Q: What does PET-OMat-S (machine-learned potential) give for orthorhombic MnCoNi2 in Pmm2?
A: The lowest zone-center optical phonon frequency (negative if imaginary) is 113.1 cm^-1.

Q: What does PET-OMat-S+D3(BJ) (machine-learned potential) give for trigonal TeSe in P3_221 (+1.6% biaxial strain in the (0001) plane, other dimensions held)?
A: The lowest zone-center optical phonon frequency (negative if imaginary) is 39.57 cm^-1.

Task: estimate the GGA-PBE result for GaAlN2 in R3m (+1% biaxial strain in the (0001) plane).
Answer: lowest zone-center optical phonon frequency (negative if imaginary) 178.2 cm^-1

Q: What does SevenNet-0 (machine-learned potential) give for tetragonal TiLuAl2O6 in P4/mmm?
A: The lowest zone-center optical phonon frequency (negative if imaginary) is -362.0 cm^-1.

Q: What does GGA-PBEsol give for hexagonal Hf2N2S in P6_3/mmc (-4.5% biaxial strain in the (0001) plane)?
A: The lowest zone-center optical phonon frequency (negative if imaginary) is 56.38 cm^-1.

Q: What does PET-MAD-S 1.6 (machine-learned potential) give for B4 ZnO (-3% biaxial strain in the (0001) plane)?
A: The lowest zone-center optical phonon frequency (negative if imaginary) is 82.68 cm^-1.

Q: What does LDA give for a sheet of ZrCl (-0.8% biaxial strain in its plane)?
A: The lowest zone-center optical phonon frequency (negative if imaginary) is 73.55 cm^-1.

Q: What does PET-OMat-S (machine-learned potential) give for L21-TiNi2Al?
A: The lowest zone-center optical phonon frequency (negative if imaginary) is 107.9 cm^-1.

Task: estimate the PET-OMAD-S (machine-learned potential) result for orthorhombic La3Ge2N3O4 in Immm.
Answer: lowest zone-center optical phonon frequency (negative if imaginary) 61.09 cm^-1

Task: estimate the PET-OMat-S (machine-learned potential) result for tetragonal In2Te5 in I4/m.
Answer: lowest zone-center optical phonon frequency (negative if imaginary) 47.62 cm^-1

Task: estimate the PBE+D3(BJ) result for cubic Li2O in Fm-3m.
Answer: lowest zone-center optical phonon frequency (negative if imaginary) 479.4 cm^-1

Q: What does GGA-PBEsol give for hexagonal Li3Sb in P63/mmc?
A: The lowest zone-center optical phonon frequency (negative if imaginary) is 54.03 cm^-1 and the average ε∞ is 8.319.

Q: What does SCAN give for hexagonal SnGe in P6_3mc (+2.4% biaxial strain in the (11-20) plane)?
A: The lowest zone-center optical phonon frequency (negative if imaginary) is 39.88 cm^-1.

Q: What does GGA-PBEsol give for an isolated sheet of CdBrI (-0.8% biaxial strain in its plane)?
A: The lowest zone-center optical phonon frequency (negative if imaginary) is 61.71 cm^-1.

Q: What does MACE-MPA-0 (machine-learned potential) give for orthorhombic In2GaSb3 in Imm2?
A: The lowest zone-center optical phonon frequency (negative if imaginary) is 48.66 cm^-1.

Q: What does PBEsol+D3 give for wurtzite GaAs in P6_3mc (-3% biaxial strain in the (0001) plane)?
A: The lowest zone-center optical phonon frequency (negative if imaginary) is 48.22 cm^-1.